Calculated properties

Crystal, Space group, Functional, Theoretical absorption onset relative to the band gap [eV], Lowest photon energy with direct absorption coefficient α_dir ≥ 10 μm⁻¹ [eV], α at 589 nm (direct transitions only) [per μm], Maximum theoretical PV efficiency for a 0.5-micrometer-thick absorber (direct absorption only) [%]
Ag2InAsS4, P1, r2SCAN shifted to the HSE06 gap, 0.12, 2.49, 5.2, 27.0
K₃Cu₃Nb₂Se₈, C2/c, r2SCAN+rVV10 shifted to the HSE06 gap, 0.19, 2.73, 0.00, 9.9